DFT results

[PBE+D3(BJ)] HfSSe [P2_1/m], isolated sheet, 1L: E_form = -1.42 eV per atom
[DFT-r2SCAN] Bi5SbTe2Se7, isolated sheet: E_form = -0.32 eV per atom
[PET-OMAD-S (machine-learned potential)] In3NPSb [P3m1]: E_form = 0.14 eV per atom
[DFT-PBEsol] ordered BaSi0.5Ge1.5 [C222_1]: E_form = -0.50 eV per atom
[DFT-PBEsol] AgCuSn [I4/mmm] (remark: doubtful: it includes the strain energy of another functional's geometry): E_form = 0.03 eV per atom
[AM05] Li2AuGa [F-43m] (remark: doubtful: it includes the strain energy of another functional's geometry): E_form = -0.49 eV per atom
[DFT-r2SCAN] Tl2Ga2Se2TeS [Fmm2] (remark: doubtful: it includes the strain energy of another functional's geometry): E_form = -0.62 eV per atom
[PET-MAD-S 1.6 (machine-learned potential)] Ba4Mg2In2SiGe3 [Fmm2]: E_form = -0.56 eV per atom